Within r²SCAN, substitutional barium on the cesium site (BaCs) in Cs2ZnPo2 [No. 15] (sublattice concentration 1/12) is found to have a cell parameter a of 10.90 angstrom, a b-axis lattice constant of 15.53 angstrom, a unit-cell parameter c of 7.429 angstrom, a doped-site bond distance d_avg, averaged over the 8 nearest neighbours of 3.721 angstrom and a relative change in volume per atom of -1.224 %.

Within r²SCAN, In substituting for Au (5-fold site) in La2Au3AgSi4 [P-4m2] (1 in 12) is found to have a substitution energy of 1.38 eV.

a (001)-oriented Pd4Cu3In2 surface [No. 12] (15.9 Å thick layer) was studied in OFR2, where its work function Φ equals 4.41 eV.

A two-dimensional structure of InSbTe3 [No. 62] (number of layers: 3) was studied in LDA, where its calculated lowest direct bandgap equals 0.752 eV.

Within GGA-PBEsol, a (110)-oriented RuIr2Co surface [No. 123] (5.7 Å thick layer) (remark: doubtful) is found to have a spin polarisation in the vicinity of the Fermi level of -31.53 %.

The (001) surface of Nb5Ru6Pt [Immm] (12.7 Å film) was studied in HISS (remark: doubtful: it includes the strain energy of another functional's geometry), where its surface energy γ equals 3.02 J m⁻².

SnGe2SiO8 [Cmmm] was studied in GGA-PBEsol, where its cell parameter a equals 6.235 angstrom, its b-axis lattice constant equals 6.347 angstrom and its unit-cell parameter c equals 5.866 angstrom.

a (010)-oriented Mg3Pd3Ga2 surface [No. 63] (9.9 Å thick layer) was studied in HSE12s, where its N(E) within ~0.2 eV of E_F equals 0.301 states/eV per atom.

Within GGA-PBEsol, substitutional cobalt on the germanium site (CoGe) in Y2GeO5 [No. 15] (sublattice concentration 1/4) is found to have a net magnetic moment of the simulation cell (spin only) of 5 μ_B and a largest atomic spin magnetic moment of 2.905 μ_B.

Ba3MnN3 [No. 176] was studied in r²SCAN, where its N(E) within ~0.4 eV of E_F equals 0.392 states/eV per atom, its spin polarisation in the vicinity of the Fermi level equals 56.85 % and its largest atomic spin magnetic moment equals 1.222 μ_B.

Within HISS, Pt6ZnSb [No. 225] is found to have a N(E) within ~0.4 eV of E_F of 0.413 states/eV per atom.

Substitutional chlorine on the carbon site (ClC) (next to 6 Ti) in Ti3TaGa2C2 [No. 156] (sublattice concentration 1/8) was studied in AM05, where its N(E) within ~0.4 eV of E_F equals 0.395 states/eV per atom.

Within r2SCAN+rVV10, a neutral selenium vacancy (VSe) in Pd3NiSe4 [No. 84] (32-atom simulation cell, with respect to the elemental phases) is found to have a ΔE_f of 3.29 eV.

Neutral titanium on the iridium site (TiIr) in TiIrSi [No. 62] (24 atoms per supercell) was studied in mBEEF (remark: doubtful: the average over energy may be far from the value at the Fermi level itself, and can even change the other way), where its N(E) within ~0.4 eV of E_F equals 0.589 states/eV per atom.

The (11-20) surface of Mn2Co2SiGe [P-6m2] (6.0 Å film) was studied in r²SCAN (remark: doubtful: it includes the strain energy of another functional's geometry), where its surface energy γ equals 1.71 J m⁻².

Within LDA, neutral aluminum on the copper site (AlCu) in Ni3CuAl4 [No. 229] (32-atom simulation cell, with respect to the elemental phases) (remark: doubtful: it includes the strain energy of another functional's geometry) is found to have a ΔE_f of 0.88 eV.